Simulation summary

RuSi2 [Cmce]; r2SCAN; MCIA on the silicon (001) substrate for mismatch up to 2% 133 Å²; epitaxial strain on Si(001) (best simple match) 5.8 %